First-principles data

Formula & Symmetry & System & Theory & Remark & Result & lab value \\
\hline
SnGe$_3$SSe$_3$ & Pmm2 & uniaxial strain ∥ [001]: -1.5% & DFT-PBE & - & calculated VBM–CBM gap 0.00 eV & - \\
wurtzite GaN & P63mc & - & PBE0 & - & calculated VBM–CBM gap 3.94 eV & band gap = 3.4 eV (2H) \\
GeS$_2$ & P6$_2$22 & - & r²SCAN+rVV10 & - & hole effective mass (harmonic mean over directions) 1.246 m0 & - \\
hexagonal Rb3Sb & P63/mmc & - & GLLB-SC & doubtful & hole effective mass (harmonic mean over directions) 1.726 m0 & - \\
Ge$_3$Si$_3$N$_8$ & Pm & biaxial ε$_∥$ = +1.6%, (010) plane & DFT-r2SCAN & doubtful & hole effective mass (harmonic mean over directions) 5.046 m0 & - \\
Ge$_3$Si & P3m1 & - & GFN1-xTB (tight binding) & - & volume 23.7 Å³/atom & - \\
Hf$_3$NbO$_8$ & Pmm2 & - & DFT-PBE & - & volume 11.1 Å³/atom & - \\
HfSnTe3S & Pm, #6 & +4.5% shear, axes [010] and [100] & PBE+D3(BJ) & doubtful & density of states within about 0.2 eV of the Fermi energy 0.266 states/eV per atom & - \\